Computed values

Task: estimate the PBEsol result for the (110) surface of RuRhAl2 (P4/mmm) (4.2 Å film).
Answer: work function 4.85 eV

Task: estimate the LDA result for the (11-20) surface of WC-type NbN (P-6m2) (5.9 Å film).
Answer: work function 3.88 eV
Experiment gives NbN (phase not stated) a work function of 3.92 eV.

Task: estimate the PBEsol result for a (001)-oriented slab of In (~7 Å thick, outermost In replaced by Al).
Answer: work function 3.81 eV

Q: What does PBEsol give for a (001)-oriented slab of Pd (~10 Å thick, outermost Pd replaced by Pt)?
A: The work function is 5.78 eV.

Q: What does SCAN give for a (11-20)-oriented slab of WTiC2 (~8 Å slab cut parallel to {110} of the cubic parent structure, with Hf occupying the outermost Ti sites)?
A: The work function is 4.05 eV.

Q: What does PBE give for a (101) slab of tetragonal TiH2 (12.7 Å thick layer)?
A: The work function is 4.13 eV.

Task: estimate the PBEsol result for a (110) slab of Ti2HfCN2 (I4/mmm) (8.9 Å thick layer).
Answer: work function 3.02 eV

Task: estimate the r2SCAN+rVV10 result for a (10-10) slab of hexagonal close-packed Ni (4.2 Å thick layer).
Answer: work function 4.95 eV
Experiment gives Ni (phase not stated) a work function of 5.15 eV (clean surface in vacuum).

Task: estimate the r2SCAN result for the (100) surface of epsilon-Ti2N (P42/mnm) (14.9 Å film).
Answer: work function 3.46 eV

Task: estimate the PBEsol result for a (100) slab of ordered W0.4Mo0.6 (C2/m) (3.5 Å thick layer).
Answer: work function 4.33 eV

Q: What does PBEsol give for a (111) slab of PtAg3 (Pm-3m) (4.6 Å thick layer)?
A: The work function is 5.06 eV.

Q: What does PBEsol give for a Zr_{Bi} center in a sheet of BiSbSe3 (1/7 substitution) (remark: doubtful)?
A: The work function is 4.34 eV.

Q: What does r2SCAN+rVV10 give for a (010) slab of Hf2VCN2 (Imm2) (4.4 Å thick layer) (remark: not the ground state; doubtful)?
A: The work function is 2.71 eV.

Q: What does PBE give for a (100) slab of ScVSi2 (Pmn21) (7.2 Å thick layer)?
A: The work function is 3.90 eV.

Q: What does optB88-vdW give for a (100) slab of D0a TaNi3 (6.4 Å thick layer)?
A: The work function is 4.90 eV.

Task: estimate the LDA result for a (10-10) slab of Ti2CrN3 (P-3m1) (7.7 Å thick layer).
Answer: work function 3.64 eV

Q: What does LDA give for a (010) slab of ordered NiGe0.5Si0.5 (P21/m) (6.7 Å thick layer)?
A: The work function is 4.71 eV.

Task: estimate the PBE result for a (11-20) slab of AgCuAl2 (R3m) (4.3 Å thick layer).
Answer: work function 4.21 eV

Q: What does rev-vdW-DF2 give for a freestanding sheet of FeAlO2Cl2 (Pmm2) (thickness 1 layer) (remark: not the ground state; doubtful)?
A: The work function is 6.57 eV.

Q: What does PBEsol give for a (11-20) slab of Hf2CN (R-3m) (8.0 Å thick layer)?
A: The work function is 3.32 eV.

Task: estimate the PBE+D3(BJ) result for a freestanding sheet of TaSnSe4 (P2/m) (thickness 1 layer).
Answer: work function 5.27 eV

Task: estimate the PBE result for the (100) surface of YSc2In2N5 (C2/m) (9.5 Å film).
Answer: work function 5.02 eV

Task: estimate the RPBE result for a (110) slab of RhCuAl2 (P4/mmm) (8.4 Å thick layer).
Answer: work function 4.44 eV

Task: estimate the PBEsol result for a (110) slab of CoNiSi (F-43m) (9.5 Å thick layer).
Answer: work function 4.51 eV